First-principles data

formula  symmetry  functional  highest zone-center phonon frequency of the computed cell [cm⁻¹]
KNaTeO3  P3  MACE-MPA-0 (machine-learned potential)  717.3